Calculated properties

When the interface between Ti3Pt and AlGaN2(10-10) is calculated with r2SCAN meta-GGA, the γ_int is -0.36 J/m^2.